Computed values

amorphous InGaZnO4 (cooled at 270 K/ps), O atom (bonded to 2 Ga and 1 Zn; 3.24 Å from the defect) at an O vacancy holding one H (charge -1; as H on metal; the missing O was bonded to 2 In and 1 Ga; nearest metals Zn at 1.7 Å, In at 2.0 Å, In at 2.5 Å, Zn at 3.0 Å and Ga at 3.5 Å) / r2SCAN meta-GGA (remark: such values missed their lab check; a learned potential made the glass; it may ionize in a larger cell; metals trap two of the electrons, and in HSE06 such forms are almost never as stable as charge +1) / ¹⁷O NMR quadrupolar coupling parameter C_Q 5.40 MHz / η_Q 0.22